Ga2ScYO6 (No. 164) was studied in r²SCAN, where its hole conductivity effective mass (directional harmonic mean) equals 1.191 m0.
ordered Ge0.4Si0.6 (No. 166) was studied in GGA-PBE, where its hole conductivity effective mass (directional harmonic mean) equals 0.153 m0.
MgSnS2 (No. 187) was studied in LDA (remark: doubtful), where its hole conductivity effective mass (directional harmonic mean) equals 0.483 m0.
Within r²SCAN, TaPb2ScO6 (No. 25) (remark: doubtful) is found to have a hole conductivity effective mass (directional harmonic mean) of 0.569 m0.